product complex of the gas-phase ligand exchange Ru(acac)2(CO)2 + AlH3 → RuH(acac)(CO)2 + AlH2(acac), singlet; acac: acetylacetonate
functional: ωB97X-D3(BJ)
O-Al MBO (additional reactant–reactant bond): 0.41
Hirshfeld charge of the first reactant fragment: 0.07 e